First-principles data

Task: estimate the r2SCAN+rVV10 result for BaAg2PuCl8 in P-1.
Answer: ΔHf -1.81 eV per atom

Task: estimate the DFT (r2SCAN) result for Pt3Tl2 in P63/mmc, No. 194.
Answer: compression modulus 129 GPa

Task: estimate the DFT (r2SCAN) result for Na3Ba(O2)4 in I4/mmm, No. 139.
Answer: imaginary dielectric function ε2 (interband only) at 0.5 eV 16, imaginary dielectric function ε2 (interband only) at 0.75 eV 5.3, imaginary dielectric function ε2 (interband only) at 1 eV 0.88, imaginary dielectric function ε2 (interband only) at 1.25 eV 0.07, imaginary dielectric function ε2 (interband only) at 1.5 eV 0.00 and imaginary dielectric function ε2 (interband only) at 2 eV 0.00

Q: What does r2SCAN+rVV10 give for AgCu2SnTe4 in I-42m, No. 121?
A: The principal component of the electric field gradient at the silver site is -0.07 ×10²¹ V/m², the ηQ(Ag) is 0.00, the principal component of the electric field gradient at the copper site is -0.43 ×10²¹ V/m², the ηQ(Cu) is 0.00, the Cu quadrupolar coupling constant CQ (absolute value) is 2.29 MHz and the highest pure quadrupole resonance frequency of copper is 1.15 MHz.